Computed values

With HSE06, as a correction to r2SCAN, we obtain for a (0 1 0) slab of Ca4TbO(BO3)3 (terbium calcium oxyborate) in Cm, no. 8 (remark: from the mean of two faces 0.7 eV apart; a learned potential puts a cut that couldn't be used 0.31 J/m² lower; 4f levels left out) an electron affinity by HSE06 of 0.71 eV and an ionisation energy by HSE06 of 6.94 eV.

With HSE06, as a correction to r2SCAN, we obtain for a (1 1 0) slab of tetragonal double perovskite CaO6Sr2W (remark: from the mean of two faces 0.9 eV apart; the crystal distorts in a learned potential) an electron affinity by HSE06 of 1.68 eV and an ionisation energy by HSE06 at the most stable face of 6.29 eV.

With HSE06, as a correction to r2SCAN, we obtain for a (2 1 0) slab of polar orthorhombic hafnia in Pca2_1, no. 29 (remark: about 0.8 eV more on a face of like energy) an electron affinity by HSE06 of 1.65 eV and an ionisation energy by HSE06 of 7.74 eV. Experimentally, HfO2 (phase not stated) has an electron affinity of 2.5 eV.

With HSE06, as a correction to r2SCAN, we obtain for a (2 1 0) slab of fresnoite (Ba2O8Si2Ti) (remark: from the mean of two faces 2.0 eV apart; about 0.8 eV less on a face of like energy; a learned potential puts a cut that couldn't be used 0.43 J/m² lower) an electron affinity by HSE06 of 1.57 eV and an ionisation energy by HSE06 of 7.42 eV.